{"formula": "monoclinic ZnIn3Sn", "sg": "P21/c", "xc": "r²SCAN", "DOS(EF) (with SOC) [per eV per atom]": 0.40}